DFT-LDA predicts that a neutral carbon vacancy defect (Vac_{C}) in Ta2W2CN3 (space group Cmm2) (32-atom cell, from the pure elements) has a defect formation enthalpy ΔH_f of 2.9 eV.
PBE+D3(BJ) gives HfSn3Zr4S16 (space group C2/m) (remark: doubtful: the gap is so narrow that the bands may be crossed or inverted) a calculated bandgap of 0.0 eV.
DFT (PBEsol) predicts that ordered Ba0.5Sr0.5F2 (space group R-3m) has a calculated largest spacing between adjacent energy levels near the Fermi level of 6.392 eV and a calculated E_LUMO − E_HOMO of 6.392 eV.
PET-OMAD-S (machine-learned potential) predicts that ScTlS2 (space group P6_3/mmc) has an average volume per atom of 22 Å³ per atom.
MACE-MPA-0+D3(BJ) (machine-learned potential) gives InAlO3 (space group R3c) an elastic modulus C44 of 91.21 GPa, a highest phonon frequency at q = 0 for the cell used in the calculation of 673.0 cm-1, a polycrystalline Poisson's ratio ν (Hill average) of 0.267, a longitudinal sound speed in the polycrystalline material of 7.022 km s⁻¹, a v_t (polycrystal) of 3.959 km s⁻¹ and a Debye temperature derived from elastic moduli of 602.2 K.
DFT (PBE) gives rutile-type WO2 (001) (4.0 Å film) a vacuum work function of 3.1 eV. Measurements on WO2 (P21/c) find a work function of 4.95 eV.
r2SCAN meta-GGA predicts that NbTi3Si4 (space group Pmmm) has a density of states within about 0.4 eV of the Fermi energy of 0.573 states/eV per atom.
HSE03 predicts that a freestanding sheet of CaMg2I6 (space group C2/m) (2 layers) has an IP of 6.9 eV.